Q: What does DFT (PBEsol) give for rhenium on a lattice site in Ag (Fm-3m) (1 in 27) (remark: doubtful)?
A: The substitution energy is 3.44 eV.